* Hf2V3W4 (space group Immm): DFT (PBEsol) DOS near E_F (about ±0.4 eV) 0.989 states/eV per atom, mixing enthalpy with respect to I4/mmm Hf5W4 and I4/mmm V5W4 33.10 meV/atom
* Co6HfSi6Zr2 (space group I4/mmm), Bi(Si) (site 1 of 3), Bi doping level: 8.33%: SCAN+rVV10 DOS near E_F (about ±0.4 eV) 0.510 states/eV per atom
* InLaZn (space group P63mc), Hg(In), 1 out of 8: r2SCAN meta-GGA DOS near E_F (about ±0.4 eV) 0.484 states/eV per atom
* BaCuSn (space group P-6m2), V(Ba)[0], 24-atom simulation cell: r2SCAN meta-GGA DOS near E_F (about ±0.4 eV) 0.742 states/eV per atom
* Sb2ZnZr6 (space group P31m): optPBE-vdW DOS near E_F (about ±0.4 eV) 0.807 states/eV per atom
* AlRhRuTi (space group F-43m), Zn(Al), 1 out of 8: mBEEF DOS near E_F (about ±0.4 eV) 0.239 states/eV per atom
* PtZn3 (space group I4/mmm), Ag(Pt), 1 out of 9: r2SCAN meta-GGA DOS near E_F (about ±0.4 eV) 0.205 states/eV per atom
* SbTi3 (space group Pm-3n): r2SCAN meta-GGA DOS near E_F (about ±0.4 eV) 1.403 states/eV per atom
* PdAu2Al6 (space group C2/m): rSCAN DOS near E_F (about ±0.4 eV) 0.315 states/eV per atom
* Fe4PtRh (space group F-43m), Fe(Pt)[0], 24-atom simulation cell: HISS (remark: doubtful: the cells may be in different spin or electronic states, so their differences needn't come from the stated change) DOS near E_F (about ±0.4 eV) 0.352 states/eV per atom, spin polarization near the Fermi level -40.75 %, total magnetic moment per cell 55.86 μB
* P3W2 (space group C2/m), S(P) (site 1 of 3), 1 out of 18: rev-vdW-DF2 DOS near E_F (about ±0.4 eV) 0.362 states/eV per atom
* Ti2Ta3Ge3 (space group P63/mcm): LAK (remark: doubtful: a reported test of magnetic order or of stability may not show what is said of it) DOS near E_F (about ±0.4 eV) 0.693 states/eV per atom
* MgNbPd6 (space group P4/mmm), V(Pd)[0] (next to 4 Mg and 8 Pd), 32-atom simulation cell: BEEF-vdW DOS near E_F (about ±0.4 eV) 0.447 states/eV per atom
* B4Co2La2Rh3 (space group Fmmm): DFT (PBEsol) DOS near E_F (about ±0.4 eV) 0.396 states/eV per atom
* CuIn5Pd6 (space group C2/m): DFT (PBEsol) DOS near E_F (about ±0.4 eV) 0.377 states/eV per atom
* rutile iridium(IV) oxide, V(O)[0], 24-atom simulation cell: r2SCAN meta-GGA DOS near E_F (about ±0.4 eV) 0.478 states/eV per atom
* C2Ca2CoN2 (space group Ibam), Al(Co), 1 out of 4: DFT-LDA DOS near E_F (about ±0.4 eV) 0.265 states/eV per atom
* HfNTa2 (space group P4/nmm), Zr(Hf), 1 out of 8: HISS DOS near E_F (about ±0.4 eV) 0.418 states/eV per atom
* ClEuO3Se (space group Pnma), Se(Cl)[0], 24-atom simulation cell: DFT (PBEsol) DOS near E_F (about ±0.4 eV) 1.204 states/eV per atom, spin polarization near the Fermi level 98.95 %, total magnetic moment per cell 23 μB, max. atomic spin moment m_s 6.104 μB
* NbReS4 (space group P-1): r²SCAN+D3(BJ) DOS near E_F (about ±0.4 eV) 0.310 states/eV per atom
* RhSi3Y3 (space group P-1): SOGGA11 DOS near E_F (about ±0.4 eV) 0.580 states/eV per atom
* Pd7Au (space group Fm-3m), Co substituting for Pd (next to 2 Au and 10 Pd), 14.3% Co: rev-vdW-DF2+SOC DOS near E_F (about ±0.4 eV) 1.440 states/eV per atom, max. atomic spin moment m_s 2.109 μB, largest single-atom μ_orb (magnitude) 0.141 μB
* PtRu (space group P4/nmm): r2SCAN meta-GGA DOS near E_F (about ±0.4 eV) 0.870 states/eV per atom
* Ga4Zr5 (space group P63/mcm), Ta(Zr) (14-fold site), 1 out of 20: r²SCAN+SOC DOS near E_F (about ±0.4 eV) 0.825 states/eV per atom